{"compound": "trigonal MnRu₂Ga₃", "space_group": "P-3m1, trigonal", "method": "r²SCAN", "G [GPa]": 76, "elastic modulus (E) [GPa]": 200}